According to DFT-r2SCAN, Ge_As in CoAsO₄ [Imma] (1/4 substitution) has a total spin moment ms of the cell of 1 μB and a largest local magnetic moment (spin contribution) of 0.175 μB.
At the CAM-B3LYP level, Co₃Se₄O₁₀Cl₂ [C2/m] (remark: doubtful: the cell isn't fully relaxed) shows a computed largest Eg near the Fermi energy of 7.657 eV, a computed energy separation between the highest filled and lowest empty states of 7.657 eV and a largest local magnetic moment (spin contribution) of 2.712 μB.
According to DFT-PBEsol, Ag_Zr in Co₂ZrSi₂ [I4/mmm] (1/5 substitution) has an average DOS within approximately ±0.4 eV of the Fermi level of 0.535 states/eV per atom.
At the DFT-r2SCAN level, Cl substituting for F in SrCuF4 [I4/mcm] (1 in 16) shows an energy of substitution of 2.35 eV.
At the DFT-HSE06 level, Sr₂MgSb₂ (100) [Cmc2₁] (9.5-Å-thick slab) shows a computed minimum direct band gap of 1.068 eV.
At the DFT-PBEsol level, Ir₄Co₅ [I4/mmm] shows an a of 7.750 Å, a unit cell dimension c of 3.610 Å, a volumetric mass density of 16.29 g/cm3, a mean NN distance of 2.547 Å and a mean interatomic distance between cobalt and its 12 nearest neighbouring atoms of 2.569 Å.
At the DFT-PBEsol level, neutral v_Sn in Y₂MnSnO₆ [R3] (cell size N_atoms = 40) shows a total spin moment ms of the cell of 16 μB and a largest local magnetic moment (spin contribution) of 3.964 μB.
At the DFT (LDA) level, L12 FePd₃ [Pm3̄m] shows a V/N of 13.6 Å³/atom.
According to MACE-MPA-0 (machine-learned potential), Ru₃Rh₂Co₅ [P3m1] has an isotropic shear modulus μ (Hill approximation) of 120.1 GPa, a polycrystalline Young's modulus (Hill) of 307.6 GPa, a C11 of 430.1 GPa, a C12 of 166.3 GPa, a C13 of 126.6 GPa and a C33 of 410.4 GPa.
At the DFT (LDA) level, a slab model of the (001) surface of Ir₂Ni (approx. thickness: 12 Å, orientation: {110} (parent cubic basis), substitution: Pd for outermost Ir) shows an average DOS within approximately ±0.2 eV of the Fermi level of 1.368 states/eV per atom.
According to vdW-DF, AuAgSn₂ [P2₁/m] has a computed E_gap of 0.00 eV.
According to PBEsol+DMFT, FeCu₂Al₄ (0001) [R3̄m] (13.2-Å-thick slab) has a maximum PM-phase persistent d-shell moment of 0.587 μB, a max. instantaneous d moment of 1.698 μB and a ratio of the quasiparticle effective mass to the band mass of 1.504.